## Ge2Ni2PdRu [P4mm]
DFT-LDA results
formation energy: -0.34 eV/atom

## TaW2Ti2 [I4/mmm], on the lattice of TaW2Mo2
DFT (PBEsol) results
density of states within about 0.2 eV of the Fermi level: 1.295 states/eV per atom
Drude plasma energy (mean over directions): 5.783 eV
Drude plasma energy (in the basal plane): 6.377 eV
Drude plasma energy (along c): 4.360 eV
resistivity times mean free path, ρλ (mean over directions): 6.241 10⁻¹⁶ Ω m²
resistivity times mean free path, ρλ (in the basal plane): 5.120 10⁻¹⁶ Ω m²

## AgCd2Sc [Fm-3m], +0.8% biaxial strain in the (111) plane
HSEsol results
theoretical band gap: 0.00 eV

## Br7Ca2ISr2 [Cm]
rVV10 results
lowest optical phonon at the zone centre (negative if imaginary): 27.14 cm⁻¹